With r²SCAN, we obtain for GdNi2Sn2 (P4/nmm) a mean Bader charge (Gd) of 1.60 e, a mean Bader charge (Ni) of -0.65 e and a mean Bader charge (Sn) of -0.15 e.

With r²SCAN, we obtain for tetragonal Mg2ZnAl2 (P4/mbm) a mean Bader charge (Mg) of 1.49 e, a mean Bader charge (Zn) of -1.55 e and a mean Bader charge (Al) of -0.72 e.